Calculated properties

Compound; Symmetry; Case; Method; Volume [Å³/atom]
Au2Hf2Ti2N3; P-3m1; no spin; r²SCAN; 13.2
Cu3RbS2; P-3m1; -; r²SCAN; 25.0
Ca3ErLiO5; P21; -; r²SCAN; 13.1
K5As4; P-1; -; r2SCAN+rVV10; 34.3
MgMn4N5; I4/m; -; r²SCAN; 9.2
Co2FeTi; Fm-3m; -; r²SCAN; 12.3
Hf6Mo2Re6W3Zn; C2; -; r²SCAN; 17.4
NiPdY3; P2/m; -; r²SCAN; 23.8